Computed values

According to r2SCAN+rVV10 with HSE06 band edges, a Fe dopant on a Pt site (FePt) in monoclinic BaPtCl6 (barium hexachloroplatinate) (C2/c, monoclinic) has an unpaired-electron count n_unp at a net charge of +1 of 3 and an unpaired-electron count n_unp at a net charge of -1 of 5. At the r2SCAN with HSE06 band edges level, a Li dopant on a Ca site (LiCa) in dolomite (calcium magnesium carbonate) (remark: further charges may be stable) shows an unpaired-electron count n_unp at a net charge of 0 of 1 and an unpaired-electron count n_unp at a net charge of -1 of 0.00. According to r2SCAN with HSE06 band edges, Rb on Na's site in Rb2NaAl6F21 (C2) (remark: By its imaginary polar vibration the perfect crystal would distort at 0 K, and these numbers are for the undistorted form) has an unpaired-electron count n_unp at a net charge of +1 of 1 and an unpaired-electron count n_unp at a net charge of 0 of 0.00. At the r2SCAN with HSE06 band edges level, O on F's site in K2GeF6 (P-3m1) shows an unpaired-electron count n_unp at a net charge of +2 of 1, an unpaired-electron count n_unp at a net charge of +1 of 0.00, an unpaired-electron count n_unp at a net charge of 0 of 1 and an unpaired-electron count n_unp at a net charge of -1 of 0.00. According to r2SCAN+rVV10 with HSE06 band edges, an Ag antisite on the Sn site (AgSn) in orthorhombic Ag2SnTe2S (Cmc2_1, orthorhombic) (remark: further charges may be stable) has an unpaired-electron count n_unp at a net charge of 0 of 3, an unpaired-electron count n_unp at a net charge of -1 of 2 and an unpaired-electron count n_unp at a net charge of -2 of 1. At the r2SCAN+rVV10 with HSE06 band edges level, a Eu dopant on a Pt site (EuPt) in 1T-platinum disulfide shows an unpaired-electron count n_unp at a net charge of 0 of 5 and an unpaired-electron count n_unp at a net charge of -1 of 6. At the r2SCAN with HSE06 band edges level, an O dopant on a N site (ON) in triclinic Sr2CrN3 (P-1, triclinic) (Wyckoff position 2i (0.4, 0.84, 0.91)) shows an unpaired-electron count n_unp at a net charge of +1 of 0.00 and an unpaired-electron count n_unp at a net charge of 0 of 1. According to r2SCAN+rVV10 with HSE06 band edges, a Se antisite on the W site (SeW) in orthorhombic WMoSe4 (Cmm2, orthorhombic) (remark: further charges may be stable) has an unpaired-electron count n_unp at a net charge of 0 of 0.00, an unpaired-electron count n_unp at a net charge of -1 of 1 and an unpaired-electron count n_unp at a net charge of -2 of 0.00. At the r2SCAN with HSE06 band edges level, N on Se's site in BiRuSe (P21/c) shows an unpaired-electron count n_unp at a net charge of +1 of 0.00, an unpaired-electron count n_unp at a net charge of 0 of 1 and an unpaired-electron count n_unp at a net charge of -1 of 0.00. According to r2SCAN+rVV10 with HSE06 band edges, a Cl vacancy defect (VCl) in triclinic TaI2Cl3 (P-1, triclinic) (Wyckoff position 2i (0.27, 0.0, 0.25)) (remark: further charges may be stable) has an unpaired-electron count n_unp at a net charge of +1 of 0.00 and an unpaired-electron count n_unp at a net charge of 0 of 1. At the r2SCAN with HSE06 band edges level, Si vacancy in CaGeSiO5 (C2/c) shows an unpaired-electron count n_unp at a net charge of +3 of 1, an unpaired-electron count n_unp at a net charge of +2 of 0.00, an unpaired-electron count n_unp at a net charge of +1 of 1, an unpaired-electron count n_unp at a net charge of -1 of 1, an unpaired-electron count n_unp at a net charge of -2 of 0.00 and an unpaired-electron count n_unp at a net charge of -3 of 1. According to r2SCAN with HSE06 band edges, a Sc dopant on a Hf site (ScHf) in monoclinic Ag3HfF7 (Cm, monoclinic) (remark: further charges may be stable) has an unpaired-electron count n_unp at a net charge of 0 of 1 and an unpaired-electron count n_unp at a net charge of -1 of 0.00. According to r2SCAN with HSE06 band edges, an In vacancy defect (VIn) in cubic Ca3In2Si3O12 (Ia-3d, cubic) has an unpaired-electron count n_unp at a net charge of -2 of 1 and an unpaired-electron count n_unp at a net charge of -3 of 0.00. According to r2SCAN with HSE06 band edges, a Mn dopant on a Ge site (MnGe) in orthorhombic In2GeS4 (Pnma, orthorhombic) has an unpaired-electron count n_unp at a net charge of 0 of 5. At the r2SCAN with HSE06 band edges level, a Zn vacancy defect (VZn) in sphalerite (zinc sulfide) (remark: further charges may be stable) shows an unpaired-electron count n_unp at a net charge of +2 of 0.00, an unpaired-electron count n_unp at a net charge of -1 of 1 and an unpaired-electron count n_unp at a net charge of -2 of 0.00. At the r2SCAN+rVV10 with HSE06 band edges level, Ir on In's site in zinc-blende InAs (F-43m) shows an unpaired-electron count n_unp at a net charge of +2 of 0.00, an unpaired-electron count n_unp at a net charge of +1 of 1 and an unpaired-electron count n_unp at a net charge of 0 of 0.00.